First-principles data

At the r2SCAN meta-GGA level, the 99Ru Mössbauer spectrum of RuZn2 in I41/amd shows an isomer shift against Ru metal (Ru) of -0.60 mm/s, a quadrupole coupling (Ru) of 0.18 mm/s, a field gradient Vzz (Ru) of 2.37 ×10²¹ V/m² and a field gradient's asymmetry (Ru) of 0.60.
At the r2SCAN meta-GGA level, Au1 Ir5 Y6 in Cmmm shows a nearest neighbours (Y–Ir) of 2.95 Å and a nearest neighbours (Y–Au) of 3.01 Å.